Simulation summary

bare β-Ga2O3(010), surface Ga atom (bonded to 3 O, and to N of the adsorbate; level with the adsorbate-free surface's top heavy atom) beside intact adsorbed SiMe3(NMe2), coverage 0.73 per nm² | PBEsol ΔSCF on r²SCAN+rVV10 geometries (remark: its lab check passed, but had no case like this; the surface is metastable, as it has a lower form; its calibration, in a metal, may not carry over) | Ga 2p3/2 BE (vs. E_vac of the adsorbate-free surface, one-point calibration to experiment) 1122.76 eV
amorphous InGaZnO₄ with a surface OH density of 6.9 nm⁻², surface O atom (bonded to H and Ga, and to Ti of the adsorbate; donating an H bond to O; 1.4 Å below the adsorbate-free surface's top heavy atom) beside the adsorbed product of the step O-Ti(OiPr)3* + H2O → O-Ti(OH)(OiPr)2* + iPrOH (earlier: Ti(OiPr)4 binds at O-H and loses OiPr as iPrOH), areal coverage of 0.86 per square nanometer | r²SCAN on r²SCAN+rVV10 geometries (remark: one small patch, and a learned potential made the glass; the surface is metastable, as it has a lower form; the product may have lower forms) | Q_Bader of O (ground state) -1.32 e | net Bader charge of the core-ionized oxygen atom, core-hole charge included -0.86 e
gaseous GeH3(NHMe), name: (methylamino)germane | G0W0@ωB97X-D3(BJ)//ωB97X-D3(BJ) | binding energy of occupied level 1 counted down from the HOMO, degenerate levels counted once 9.2 eV | binding energy of occupied level 2 counted down from the HOMO, degenerate levels counted once 12.1 eV | binding energy of occupied level 3 counted down from the HOMO, degenerate levels counted once 12.4 eV | binding energy of occupied level 4 counted down from the HOMO, degenerate levels counted once 12.6 eV | binding energy of occupied level 5 counted down from the HOMO, degenerate levels counted once 14.3 eV | binding energy of occupied level 6 counted down from the HOMO, degenerate levels counted once 15.0 eV
phosphorus at the coincidence-site-lattice interface between copper (111) and tantalum-terminated rock-salt TaN(111), one solute per 0.72 nm² of interface, lattice-matched at 13:9 surface cells with a 13.9° twist, mismatch strain of -2.3% and -2.3% taken up by TaN | RPBE (remark: not checked against measurements; an idealized interface, with no sites tried inside the TaN; the partner has distorted) | impurity segregation energy from substitutional solution in bulk copper, energetically most favourable site (negative if bound) -1.11 eV
ZrO₂:Sn (Pca2₁, Sn on 6.25% of cation sites), (001) film, biaxial strain ε = +2%, one Zr₃₀Sn₂O₆₄ quasirandom cell, lowest-lying unconstrained +P to −P path found, 32 f.u. | LDA (remark: not checked against measurements; the path passes a structure below both polar states; its saddle is one of uniform reversal) | activation barrier for ferroelectric switching 17.0 meV per formula unit
amorphous-phase In₂O₃, O atom (bonded to 3 In; 3.19 Å from the defect) at an O vacancy holding two H (charge +2; as one H on metal and a hydroxyl; the missing O was bonded to 4 In; nearest metals In at 2.1 Å, In at 2.1 Å, In at 2.4 Å, In at 2.6 Å and In at 3.5 Å) | LAK on r²SCAN geometries (remark: such values missed their lab check; a learned potential made the glass) | ¹⁷O NMR quadrupolar coupling parameter C_Q 5.51 MHz
B-Nb2O5 in C2/c, Pt on Nb's site | r²SCAN | nearest-neighbour Pt–O distance, charge state -2 1.97 Å | platinum displacement from the lattice site in the -2 charge state 0.22 Å | nearest-neighbour Pt–O distance, charge state -3 1.96 Å | platinum displacement from the lattice site in the -3 charge state 0.18 Å
a Si vacancy near the interface of SiO2 on Si(001) (model 3), 7.6 Å into the Si from interface 1, at a site bonded to 4 Si | HSE (remark: one site in one model) | net magnetic moment (spin only) in charge state -1 1 Bohr magnetons | d(Si–Si), shortest across the vacancy in the -1 charge state 2.69 Å | maximum on-site spin moment from Hirshfeld partitioning, on Si, charge state -1 0.46 Bohr magnetons